## reaction 4/3 AlH3(N(CH3)3)(g) + RuCl4(g) → Ru(s) + 4/3 AlCl3(g) + 4/3 N(CH3)3(g) + 2 H2(g)
r2SCAN+rVV10//rev-vdW-DF2 results
remark: this method missed its lab check, putting depositions too far uphill
electronic reaction energy: -5.98 eV
reaction free energy with each gas at 1 bar (200 °C): -7.36 eV
reaction free energy with each gas at 1 bar (300 °C): -7.63 eV
reaction free energy with each gas at 1 bar (400 °C): -7.90 eV

## α-cristobalite SiO2(101) with 4.9 single silanols per nm², reaction O-Si(OEt)3* + H → O-Si(OEt)2(OCHMe)* + H2 (hydrogen abstraction by a radical; following O-H* + Si(OEt)4 → O-Si(OEt)3* + EtOH; the grafted Si is bonded to one O of the surface), 1.63 nm² cell
RPBE//r2SCAN+rVV10 results
remark: not checked against measurements
reaction energy (from the separated reactants to the separated products): -0.39 eV
reaction energy (from the separated reactants to the adsorbed products, before desorption): -0.38 eV
desorption energy of the gaseous product: 0.00 eV

## otherwise bare Si(001)-2×1 with one Ga atom in the nearest like top site that isn't bonded to the site, reaction H* + H* → H2(g) (recombinative desorption) at neighbouring atoms of two dimers in one row (Si-H and Si-H), in-plane supercell area 2.36 nm²
transition-state theory on HSE06-D3(BJ)//r2SCAN+rVV10 results
remark: r2SCAN+rVV10 missed its lab check on barriers; a bare dimer is flat rather than buckled in some state
log10 of the rate constant of crossing the barrier in s⁻¹ (400 °C): -2.1
log10 of the rate constant of crossing the barrier in s⁻¹ (600 °C): 1.6
log10 of the rate constant of crossing the barrier in s⁻¹ (800 °C): 4.0
log10 of the rate constant of crossing the barrier in s⁻¹ (1000 °C): 5.6

## gaseous AlCpH, name: (cyclopentadienyl)hydridoaluminium
binary-encounter-Bethe (BEB) theory on Hartree-Fock orbitals with an ωB97M-V threshold results
remark: not checked against measurements
total electron-impact ionization cross section at 50 eV: 14.2 Å²
total electron-impact ionization cross section at 70 eV: 14.6 Å²
total electron-impact ionization cross section at 100 eV: 13.8 Å²
total electron-impact ionization cross section at 200 eV: 10.6 Å²
total electron-impact ionization cross section at 500 eV: 6.05 Å²
total electron-impact ionization cross section at 1000 eV: 3.64 Å²